alpha-nitrogen (N), at 2 GPa by r2SCAN+D4 => volume 16 Å³ per atom